Calculations on a Ga atom (neighbours O at 1.76, 1.77 and 1.80 Å; nearest metal Ga at 3.07 Å; 2.54 Å from the defect) at an O vacancy (charge +2; the missing O was bonded to 1 In, 1 Ga and 1 Zn; nearest metals Zn at 1.9 Å, In at 2.2 Å, Ga at 2.5 Å, Ga at 3.2 Å and Ga at 3.3 Å) in low-density non-crystalline InGaZnO₄ (mass density 4.75 g/cm³) with HSE06 on r2SCAN geometries (remark: such values missed their lab check; a learned potential made the glass) yield a nuclear quadrupole coupling constant C_Q of ⁷¹Ga of 62.8 MHz and a quadrupole asymmetry parameter η of 0.20.